formula  space group  case  functional  density of states within about 0.2 eV of the Fermi level [states/eV per atom]
WTaS3Te  P3m1, no. 156  +3% uniaxial deformation along [1-100]  TASK  0.403